First-principles data

Crystal	Symmetry	Case	Functional	Result
HfS2	P63/mmc	-	vdW-DF-C09	volume per atom 21.1 A^3/atom
In$_2$SeTe	P4/mmm, no. 123	-	PBEsol	lowest optical phonon frequency at Γ (imaginary shown as negative) -31.55 1/cm
BaSmNi2O5	P4/mmm	-	PBE+U	volume per atom 13.2 A^3/atom
K$_2$O$_6$SbV	Fm$\bar{3}$m, no. 225	at p = 9 GPa	MACE-MPA-0 (machine-learned potential)	volume per atom 11.6 A^3/atom